Calculated properties

[DFT-PBEsol] YNb2B6, film, in (10-10) orientation,, ~14 Å thick ({11-20} of the parent hexagonal lattice): density of states within about 0.2 eV of the Fermi level = 0.242 states/eV per atom
[DFT-HSE06] hexagonal La3CoAl3Sn2(10-10) surface in P-62m, 19.2 Å thick layer: density of states within about 0.2 eV of the Fermi level = 0.395 states/eV per atom
[PBEsol+SOC] NaCl-type USb(110) surface, 8.6 Å thick layer: density of states within about 0.2 eV of the Fermi level = 3.100 states/eV per atom, largest spin moment on one atom = 2.312 μB, largest orbital moment on one atom, in size = 3.395 μB
[DFT-PBEsol] tetragonal In4SbTe3 in I4/mmm: density of states within about 0.2 eV of the Fermi level = 0.346 states/eV per atom
[HISS] Ti2TaCu6 in P6/mmm, (11-20) surface, 10.9 Å film: density of states within about 0.2 eV of the Fermi level = 0.477 states/eV per atom
[DFT-PBEsol] tetragonal Sr4ZnIn3 in P4/mmm: density of states within about 0.2 eV of the Fermi level = 0.661 states/eV per atom
[DFT-HSE06] tetragonal Ag8Al(001) surface in I4/mmm, 6.1 Å thick layer (remark: doubtful: the k-mesh, or the interpolation on it, may be too coarse): density of states within about 0.2 eV of the Fermi level = 0.259 states/eV per atom
[DFT-PBEsol] CuBiO3, film, in (100) orientation,, ca. 10 Å thick, in the ordered crystal's own setting, outermost Bi sites occupied by Sb: density of states within about 0.2 eV of the Fermi level = 0.363 states/eV per atom